DFT results

Formula, Functional, Log10 of the gate leakage in A/cm²
"threefold F in HfO2, 4 nm on 1.205 nm of SiO2 with a dipole of +0.4 V", HSE06 trap levels in a multiphonon trap-assisted tunnelling and Tsu-Esaki device model, -5.24